Computed values

rhombohedral K₃Ce₃ZrS₈ (R3̄m) / r²SCAN+rVV10 / V/N: 28.6 A^3/atom
triclinic TaNbTe₄ (P1) / r²SCAN+rVV10 / V/N: 26.6 A^3/atom
orthorhombic NbVMo₂ (Pmma) / r²SCAN / V/N: 15.5 A^3/atom
La6SnBi2Te3 (C2/m) / r²SCAN+rVV10 / V/N: 35.1 A^3/atom
hexagonal YAgZn₄ (P6/mmm) / r²SCAN / V/N: 17.6 A^3/atom
monoclinic Y₂Co₂Sn₂C (C2/m) / r²SCAN / V/N: 18.6 A^3/atom
monoclinic Ti₂RhPt₆ (C2/m) / r²SCAN / V/N: 15.0 A^3/atom
tetragonal ZnGa₆Sn (P4/mmm) / r²SCAN / V/N: 18.8 A^3/atom
TlMnSnCl5 (C2/c) / r²SCAN+U+rVV10 / V/N: 30.2 A^3/atom
orthorhombic La₃BiS₆ (Cmc2₁) / r²SCAN+rVV10 / V/N: 27.3 A^3/atom
anti-Ruddlesden-Popper Sr₄Sb₂O (I4/mmm) / r²SCAN+rVV10 / V/N: 30.2 A^3/atom
tetragonal PtZnIn₄ (P4/mmm) / r²SCAN / V/N: 22.3 A^3/atom
monoclinic MnCmTeO₆ (C2/c) / r²SCAN+U / V/N: 13.1 A^3/atom
orthorhombic Rb₂AgSrI₅ (Cmc2₁) / r²SCAN+rVV10 / V/N: 41.0 A^3/atom
BaSr4S5 (Immm) / r²SCAN+rVV10 / V/N: 28.3 A^3/atom
tetragonal HfPd₂Au (P4/mmm) / r²SCAN / V/N: 16.9 A^3/atom
triclinic Li₂FeTeO₆ (P1) / r²SCAN+U / V/N: 9.7 A^3/atom
orthorhombic La₄RhSe₃ (Cmmm) / r²SCAN+rVV10 / V/N: 28.1 A^3/atom
orthorhombic Sr₂GeSi (Amm2) / r²SCAN / V/N: 28.2 A^3/atom
orthorhombic Cr₂C (Pnma) / r²SCAN / V/N: 9.3 A^3/atom
monoclinic LiPuO₂ (P2₁/c) / r²SCAN+U / V/N: 14.4 A^3/atom
rhombohedral Y₄RuPd₂ (R3̄m) / r²SCAN / V/N: 23.5 A^3/atom
monoclinic RbVTe₂ (C2/c) / r²SCAN+rVV10 / V/N: 36.4 A^3/atom
VWMo (I4mm) / r²SCAN / V/N: 14.8 A^3/atom